Simulation summary

| crystal | symmetry | case | theory | remark | magnetization M [μB per atom] | measured |
|---|---|---|---|---|---|---|
| CsVS2 | C2/c | - | HSE | - | 0.00 | - |
| Ta3CrRu4 | Im-3m | on the lattice of V3CrRu4 | WC | - | 0.44 | - |
| Heusler MnCo2Ge | - | -4.5% biaxial strain in the (001) plane | r²SCAN | - | 1.25 | unstrained MnCo2Ge (Fm-3m): saturation moment per atom = 1.27 μB (magnetisation measurement) |
| CrSn4 | Im-3m | on the lattice of CrAl4 | HISS | - | 0.49 | - |
| B2 CoFe | Pm-3m | - | HLE17 | - | 2.33 | saturation moment per atom = 2.35 μB (CuZn type, 0 K, ordered state) |
| Na2NiPd2 | C2/m | - | r²SCAN | - | 0.26 | - |
| MgNiO2 | I41/amd | +2% biaxial strain in the (001) plane | AM05+SOC | not the ground state | 0.40 | - |
| pyrophanite (MnTiO3) | - | - | vdW-DF2 | - | 0.00 | - |
| BaSrFe2O6 | Fm-3m | - | HSE12s | - | 0.80 | - |
| TiAlO3 | R-3 | - | AM05 | - | 0.20 | - |
| Rb2LiMoF6 | Fm-3m | - | LDA (VWN) | - | 0.30 | - |
| LaTi2Ga2 | I4/mmm | on the lattice of LaSc2Ga2 | r²SCAN | - | 0.49 | - |
| Ti3Cu4 | I4/mmm | +1% uniaxial strain along [001] | AM05 | doubtful: the run may have ended in a false, metastable or unconverged electronic or spin state | 0.00 | - |
| YBaCuFeO5 | P4mm | +2% uniaxial strain along [001] | r²SCAN | not the ground state | 0.54 | - |
| PrGaSe2 | Pm | - | GGA-PBEsol | - | 0.50 | - |
| Mn4Al3Ge | P4/mmm | - | GGA-PBEsol | - | 0.78 | - |
| Ba2OsBiO6 | R-3 | at 6 GPa | GGA-PBEsol | not the ground state | 0.30 | - |
| Ni4Ag | R-3m | - | HISS | - | 0.74 | - |
| MnPtO3 | R-3 | - | TASK | - | 0.00 | - |
| BaLaV2O5 | P4/mmm | - | vdW-DF2 | - | 0.43 | - |
| Co2NiAl | P4/mmm | -2% uniaxial strain along [110] | mBEEF | - | 0.75 | - |
| Cr3WSb8 | P422 | -3.6% biaxial strain in the (110) plane | DFT-LDA | - | 0.58 | - |
| YMnPb | P63/mmc | - | HISS | - | 1.58 | - |
| VClBr3 | Pmn21 | at 4 GPa | PBEsol+SOC | - | 0.20 | - |
| 1T-VSe2 | P-3m1 | +4.5% shear strain between [1-100] and [11-20] | r2SCAN+D3(BJ) | - | 0.36 | - |
| Fe2Ga2S5 | P-3m1 | -1.2% uniaxial strain along [11-20] | rVV10 | not the ground state | 0.81 | - |
| Ba2IrNi | R3m | - | vdW-DF2 | - | 0.00 | - |
| Pb2Fe2OS2F2 | I4/mmm | - | r2SCAN+rVV10 | - | 0.89 | - |
| WRuCoNi | Pmmm | +1% biaxial strain in the (001) plane | r2SCAN+rVV10 | - | 0.29 | - |
| CaMn2As2 | P-3m1 | +1% biaxial strain in the (0001) plane | DFT-LDA | not the ground state | 1.68 | - |
| ScZrMn4 | F-43m | - | rev-vdW-DF2+SOC | - | 0.31 | - |
| NaFeO3 | R-3 | - | HSE | - | 0.00 | - |